Computed values

At the rev-vdW-DF2 level, adsorbed CH3CHCH on Si-terminated C54-TiSi2(111) shows a minimum adsorbate–surface C–Si distance of 1.81 Å, a minimum adsorbate–surface C–Ti distance of 2.27 Å, a max. C-H bond length (adsorbate) of 1.11 Å and a longest intra-adsorbate C-C bond length of 1.52 Å. According to rev-vdW-DF2, CHCHCHCCH on Si-terminated NbSi2(10-12) has a minimum adsorbate–surface C–Si distance of 1.84 Å, a minimum adsorbate–surface C–Nb distance of 2.33 Å, a max. C-H bond length (adsorbate) of 1.10 Å and a longest intra-adsorbate C-C bond length of 1.44 Å. At the rev-vdW-DF2 level, surface-bound C2 on (210)-oriented TiSi (silicon termination, axial lengths b < c < a) shows a minimum adsorbate–surface C–Si distance of 2.01 Å, a minimum adsorbate–surface C–Ti distance of 2.05 Å and a C–C bond length in the adsorbate of 1.33 Å. At the rev-vdW-DF2 level, C2H5 adsorbed on Si-terminated PtSi(011) (axes b < a < c) shows a minimum adsorbate–surface C–Si distance of 1.89 Å, a C-H bond length of the adsorbed species of 1.10 Å and a C–C bond length in the adsorbate of 1.53 Å. According to rev-vdW-DF2, CH3C(CH3)NCHCH on Si-terminated NiSi2(111) has a minimum adsorbate–surface C–Si distance of 1.87 Å, a minimum adsorbate–surface N–Si distance of 1.88 Å, a minimum adsorbate–surface N–Ni distance of 2.08 Å, a longest intra-adsorbate C-C bond length of 1.53 Å and a max. C-N bond length (adsorbate) of 1.55 Å. At the rev-vdW-DF2 level, CH2CCH on Si-terminated CoSi2(111) shows a minimum adsorbate–surface C–Si distance of 1.85 Å, a minimum adsorbate–surface C–Co distance of 2.05 Å, a C-H bond length of the adsorbed species of 1.10 Å and a longest intra-adsorbate C-C bond length of 1.52 Å. At the rev-vdW-DF2 level, CH2C(O)CHCC on (010)-oriented ScSi with a mixed Sc/Si terminating layer (crystal axes chosen so that c < a < b) shows a minimum adsorbate–surface C–Si distance of 1.95 Å, a minimum adsorbate–surface C–Sc distance of 2.23 Å, a minimum adsorbate–surface O–Sc distance of 2.23 Å, a longest intra-adsorbate C-C bond length of 1.44 Å, a max. C-H bond length (adsorbate) of 1.11 Å and a C-O bond length of the adsorbed species of 1.35 Å. At the r²SCAN+rVV10 level, 1,3-dimethylimidazol-2-ylidene adsorbed on amorphous SiO2 with 2.1 OSiMe3 and 2.1 OH per nm² (coverage 0.69 × 10¹⁴ cm⁻², molecular state) (remark: distant slab atoms move, so it may depend on the cell's size; one small patch, and a learned potential made the glass; the surface is metastable, as it has a lower form; at best metastable, as a reacted form is lower in r2SCAN+rVV10; a bond of the surface opens) shows a shortest C-Si bond length between adsorbate and surface of 1.89 Å and a largest Δr(C–N) upon adsorption of -0.018 Å. At the rev-vdW-DF2 level, CH2OH adsorbed on Co/Si-terminated CoSi(100) shows a minimum adsorbate–surface C–Si distance of 1.95 Å, a minimum adsorbate–surface O–Co distance of 2.08 Å, a C-H bond length of the adsorbed species of 1.10 Å, a C-O bond length of the adsorbed species of 1.48 Å and an O-H bond length of the adsorbed species of 0.98 Å. At the rev-vdW-DF2 level, CH3CH2CH2CH2 adsorbed on Si-terminated hexagonal MoSi2(10-11) shows a minimum adsorbate–surface C–Si distance of 1.91 Å and a longest intra-adsorbate C-C bond length of 1.54 Å. According to rev-vdW-DF2, CHNH on Si-terminated TaSi2(10-12) has a minimum adsorbate–surface C–Si distance of 1.92 Å, a minimum adsorbate–surface C–Ta distance of 2.32 Å, a minimum adsorbate–surface N–Si distance of 1.85 Å, a minimum adsorbate–surface N–Ta distance of 2.29 Å, a C-H bond length of the adsorbed species of 1.10 Å and a C-N bond length of the adsorbed species of 1.50 Å. According to rev-vdW-DF2, CH3CH2C adsorbed on Si-terminated ZrSi2(021) (axes c < a < b) has a minimum adsorbate–surface C–Si distance of 1.89 Å, a minimum adsorbate–surface C–Zr distance of 2.53 Å, a longest intra-adsorbate C-C bond length of 1.56 Å and a max. C-H bond length (adsorbate) of 1.11 Å.